First-principles data

hexagonal CaTl2Bi2 [P63/mmc, hexagonal] by HSE => calculated energy band gap 0.00 eV
orthorhombic V2MoO8 [Cmm2, orthorhombic], -0.75% uniaxial strain along [100] by GW (G₀W₀@r²SCAN) => calculated energy band gap 2.08 eV
Cu2ZnGeS4 [Ama2] by MGGAC => calculated energy band gap 0.00 eV [measured: Cu2ZnGeS4 (phase not stated): band gap 2.0 eV (direct)]
tetragonal In3P2Sb [I4/mmm, tetragonal] by vdW-DF2 => calculated energy band gap 0.00 eV
tetragonal NbSbTe [P4/nmm, tetragonal], on the lattice of PuSbTe by HSE => calculated energy band gap 0.00 eV
monoclinic ScGa2AlN4 [Pm, monoclinic], at 2 GPa by r²SCAN+rVV10 => calculated energy band gap 3.24 eV
rhombohedral ZrW2CrC4 [R3m, rhombohedral] by PBEsol+DMFT => calculated energy band gap 0.00 eV
orthorhombic YPd [Pnma, orthorhombic] by PBEsol+SOC => calculated energy band gap 0.00 eV